Calculations on Hf2Sc2O7 (space group C2/m) with DFT-HSE06 (remark: without LO-TO splitting) yield a top optical phonon of 930 cm⁻¹.

With SevenNet-0 (machine-learned potential), we obtain for PdRu2Si2 (space group P4/mbm) (remark: without LO-TO splitting) a top optical phonon of 371 cm⁻¹.

Calculations on In4Sb3Bi (space group P-43m) (+4.5% biaxial strain in the (001) plane) with DFT-r2SCAN (remark: without LO-TO splitting) yield a top optical phonon of 159 cm⁻¹.

Calculations on HfSc3Ta4Ga4 (space group I4mm) (-4.5% uniaxial strain along [100]) with DFT-PBEsol (remark: without LO-TO splitting) yield a top optical phonon of 282 cm⁻¹.

Calculations on HgCd2STe2 (space group Cm) with PET-OMAD-S (machine-learned potential) (remark: without LO-TO splitting) yield a top optical phonon of 256 cm⁻¹.

With DFT-PBEsol, we obtain for TaIr5 (space group Cmmm) (-0.75% biaxial strain in the (001) plane) (remark: without LO-TO splitting) a top optical phonon of 214 cm⁻¹.

Calculations on ordered BeSn0.5Si0.5As2 (space group I-4) (-1.6% biaxial strain in the (110) plane) with DFT-PBEsol (remark: without LO-TO splitting) yield a top optical phonon of 585 cm⁻¹.

With DFT-r2SCAN, we obtain for zinc tantalate (space group Imm2) (remark: without LO-TO splitting) a top optical phonon of 936 cm⁻¹.

Calculations on ordered Ga0.75Al0.25P0.25Sb0.75 (space group Cm) (+2% biaxial strain in the (010) plane, other dimensions held) with DFT-PBEsol (remark: without LO-TO splitting) yield a top optical phonon of 360 cm⁻¹.

With DFT-r2SCAN, we obtain for Nb3Ti (space group Fm-3m) (remark: without LO-TO splitting) a top optical phonon of 214 cm⁻¹.

Calculations on NbGaBr6 (space group R-3) with PET-MAD-S 1.6 (machine-learned potential) (remark: without LO-TO splitting) yield a top optical phonon of 208 cm⁻¹.

With SevenNet-0 (machine-learned potential), we obtain for AlSr2O4 (space group I4/mmm) (remark: without LO-TO splitting) a top optical phonon of 574 cm⁻¹.

Calculations on TlLa2MgN (space group P4/mmm) with DFT-PBEsol (remark: without LO-TO splitting) yield a top optical phonon of 329 cm⁻¹.

Calculations on ordered Ge0.5Si3.5C (space group R3m) (at 4 GPa) with MACE-MPA-0 (machine-learned potential) (remark: without LO-TO splitting) yield a top optical phonon of 660 cm⁻¹.

Calculations on Mg2SiGeO6 (space group C2/m) with DFT-r2SCAN (remark: without LO-TO splitting) yield a top optical phonon of 792 cm⁻¹.

Calculations on HfAuCu (space group P4/nmm) with PET-OMat-S (machine-learned potential) (remark: without LO-TO splitting) yield a top optical phonon of 192 cm⁻¹.

With WC, we obtain for cubic perovskite rubidium magnesium chloride (+1% biaxial strain in the (110) plane) (remark: without LO-TO splitting) a top optical phonon of 291 cm⁻¹.

With DFT-r2SCAN, we obtain for Au2YSi2 (space group I4/mmm) (+6.75% shear strain between [110] and [001]) (remark: without LO-TO splitting) a top optical phonon of 482 cm⁻¹.

With DFT-r2SCAN, we obtain for ordered Rb3TeSe0.5S0.5 (space group P3) (remark: without LO-TO splitting) a top optical phonon of 361 cm⁻¹.

With GFN1-xTB (tight binding), we obtain for laitakarite (Bi4Se2S) (remark: without LO-TO splitting) a top optical phonon of 288 cm⁻¹.

Calculations on Nb2Ti2CN3 (space group P4mm) with DFT-PBEsol (remark: without LO-TO splitting) yield a top optical phonon of 635 cm⁻¹.

Calculations on ordered Rb0.5Li0.5O3 (space group C2/m) with DFT-r2SCAN (remark: without LO-TO splitting) yield a top optical phonon of 1351 cm⁻¹.

With DFT-PBEsol, we obtain for ordered CsSbSe0.5Te1.5 (space group P1) (remark: without LO-TO splitting) a top optical phonon of 217 cm⁻¹.

Calculations on B4N2PAs (space group P3m1) with DFT-HSE06 (remark: without LO-TO splitting) yield a top optical phonon of 1064 cm⁻¹.

Calculations on ordered PbSnSeTe0.5S0.5 (space group Cm) with DFT-HSE06 (remark: without LO-TO splitting) yield a top optical phonon of 180 cm⁻¹.

Calculations on TiCdBaSe4 (space group P4/nbm) (on the lattice of BaZnTiSe4) with DFT-r2SCAN (remark: without LO-TO splitting) yield a top optical phonon of 352 cm⁻¹.

With DFT-PBEsol, we obtain for GaMn2AgSe4 (space group I-42m) (remark: not the ground state; without LO-TO splitting) a top optical phonon of 237 cm⁻¹.

With DFT-r2SCAN, we obtain for Sc2Rb2F4Br3Cl (space group I4mm) (-4.5% biaxial strain in the (001) plane) (remark: without LO-TO splitting) a top optical phonon of 712 cm⁻¹.

Calculations on InAu3 (space group Pm-3m) with rev-vdW-DF2 (remark: without LO-TO splitting) yield a top optical phonon of 134 cm⁻¹.

Calculations on NiCo2Si3P6 (space group C2) (at 8 GPa) with DFT-r2SCAN (remark: without LO-TO splitting) yield a top optical phonon of 568 cm⁻¹.

With DFT-PBEsol, we obtain for ordered Ge2.5Si0.5N4 (space group F-43m) (remark: without LO-TO splitting) a top optical phonon of 855 cm⁻¹.

With PET-OMat-S (machine-learned potential), we obtain for Zr2Co2Ag (space group Immm) (remark: without LO-TO splitting) a top optical phonon of 264 cm⁻¹.